Calculated properties

AlSnTe2 (P4/mmm) was studied in r²SCAN, where its lowest q = 0 optical phonon frequency ν_opt (minus sign if imaginary) equals -28.78 cm-1.